Calculated properties

crystal & space group & theory & result \\
\hline
RhTi5S10 & P-1, triclinic & DFT (r2SCAN) & shear modulus 48.8 GPa; Young's modulus 119 GPa; Poisson ratio 0.22; density 3.82 g/cm³; hydrostatic bulk modulus 69.1 GPa; universal anisotropy index 0.31 \\
Fe3Ni12Al & P4/mmm, tetragonal & DFT (r2SCAN) & nearest neighbours (Fe–Ni) 2.46 Å; nearest neighbours (Ni–Ni) 2.47 Å; nearest neighbours (Ni–Al) 2.49 Å \\
MnFeCoSb & F-43m, cubic & DFT (r2SCAN) & shear modulus 96.8 GPa; Young's modulus 247 GPa; Poisson ratio 0.28; density 9.26 g/cm³; hydrostatic bulk modulus 184 GPa; universal anisotropy index 0.52 \\
CaMgAg4Al2 & R-3m & DFT (r2SCAN) & energy of formation -0.17 eV per atom \\
Na4Y3PaSe8 & R-3m, rhombohedral & r2SCAN+rVV10 & states at Fermi level with spin-orbit coupling 0.42 per eV per atom \\
VMo2B4 & Immm, orthorhombic & DFT (r2SCAN) & hydrostatic bulk modulus 306 GPa \\
HfNbSi2As2 & P4mm, tetragonal & DFT (r2SCAN) & elastic constant (C11) 266 GPa; elastic constant (C12) 87.2 GPa; elastic constant (C13) 76.7 GPa; elastic constant (C33) 301 GPa; elastic constant (C44) 76.3 GPa; elastic constant (C66) 142 GPa \\
Tl2Te3O7 & P-1 & DFT (r2SCAN) & volume 18.5 Å³ per atom \\
Rb2CuCl2F4 & I4/mmm, tetragonal & DFT (r2SCAN) & quadrupole coupling size (Cu) 6.72 MHz; highest NQR line (Cu) 3.36 MHz; field gradient Vzz (Cl) 52.6 ×10²¹ V/m²; field gradient's asymmetry (Cl) 0.00; quadrupole coupling size (Cl) 104 MHz; highest NQR line (Cl) 52.0 MHz \\
HfZr2NiRh2In3 & Amm2 & DFT (r2SCAN) & plasma frequency 2.50 eV; rms Fermi velocity 3.30 ×10⁵ m/s; resistivity times mean free path 29.2 ×10⁻¹⁶ Ω m²; lowest plasma frequency 1.27 eV; highest plasma frequency 3.93 eV; resistivity times mean free path along best axis 12.8 ×10⁻¹⁶ Ω m² \\
Mg16MoAl12 & R3m, rhombohedral & DFT (r2SCAN) & site moments (Mo) 0.58 μB \\
CoMn2Te4 & C2/m, monoclinic & DFT (r2SCAN) & plasma frequency 3.85 eV; rms Fermi velocity 6.07 ×10⁵ m/s; resistivity times mean free path 21.5 ×10⁻¹⁶ Ω m²; lowest plasma frequency 3.55 eV; highest plasma frequency 4.34 eV; resistivity times mean free path along best axis 17.9 ×10⁻¹⁶ Ω m² \\